DFT results

| crystal | space group | theory | remark | result | experimental value |
|---|---|---|---|---|---|
| Al2AsAu5Sr | Pmn21 | DFT-r2SCAN | - | ρ_calc 11.22 g/cm3; energy relative to the most stable decomposition products 65 meV/atom; E_coh 3.72 eV/atom; total DOS at the Fermi energy 0.19 per eV per atom | - |
| HfN4Si2 | R-3 | DFT-r2SCAN | - | formation energy from the elements -1.4 eV/atom | - |
| Hf3MnV8 | P-4m2 | DFT-r2SCAN | - | total magnetic moment per atom 0.3 Bohr magnetons per atom | - |
| Be3Cs2F12Mg2 | P213 | DFT-r2SCAN | - | cell volume per atom 13 Å³/atom | - |
| FeMn2S3 | I-4m2 | DFT-r2SCAN | - | total magnetic moment per atom 0.0 Bohr magnetons per atom | - |
| BeMn2 | I4/mcm | DFT-r2SCAN | the magnetic order is undecided | total magnetic moment per atom 0.0 Bohr magnetons per atom | - |
| MgO3Si | C2/m | DFT-r2SCAN | - | G 93 GPa; tensile modulus 229 GPa | MgO3Si (bridgmanite, Pnma): shear modulus 184.2 GPa; MgO3Si (phase not stated): Young's modulus 90 GPa (ceramic) |
| BiScO2 | R-3m | r2SCAN+rVV10 | - | formation energy from the elements -2.4 eV/atom | - |
| CuNaTe | F-43m | DFT-HSE06 | - | calculated bandgap 1.7 eV | - |
| Sb2Se5W | P312 | r2SCAN+rVV10 | - | ρ_calc 6.70 g/cm3; energy relative to the most stable decomposition products 46 meV/atom; E_coh 3.80 eV/atom | - |
| AuCs8Ga3In5Tl3 | P63 | r2SCAN+rVV10 | - | G 8 GPa; tensile modulus 21 GPa | - |
| cubic F3Fe | Pm-3m | r2SCAN+U | - | maximum local moment m_max 4.08 μ_B; magnetization 0.00 T; magnetic energy difference ΔE = E_other − EFM (lowest-energy other order) -175 meV per magnetic atom | F3Fe (R-3c): saturation magnetisation 0.00402 T (300 K, weak ferromagnetic moment); F3Fe (pyrochlore, Fd-3m): ordered moment 3.32 μB (for Fe, neutron diffraction) |
| CoO14S2Te2Y2 | P-1 | r2SCAN+U | - | ρ_calc 4.52 g/cm3; energy relative to the most stable decomposition products -27 meV/atom | - |
| 1T-MnO2 | P-3m1 | r2SCAN+U | - | total magnetic moment per atom 1.0 Bohr magnetons per atom | - |
| Cu2O11Ta4 | C2/c | DFT-r2SCAN | - | total magnetic moment per atom 0.0 Bohr magnetons per atom | - |
| Pr3Ni4As4 | Immm | DFT-r2SCAN | 4f moments left out | total magnetic moment per atom 0.0 Bohr magnetons per atom | - |